At the HSE06 (partly with r2SCAN force constants) + T-matrix and Boltzmann transport level, the Cr_i defect in 4H-SiC (P63mc) (4H polytype, charge +1, 1 unpaired electron(s), no free-carrier scattering, 1×10²⁰ defects/cm³, direction-averaged) (remark: the same calculation in r2SCAN missed its lab check on dopants that give free carriers; the defect's scattering is probably a little low; leaves out scattering by the defect's spin or reorientation) shows a κL reduction at 300 K of 49 % and a 300 K thermal resistivity rise due to defects of 2.0 m K/kW.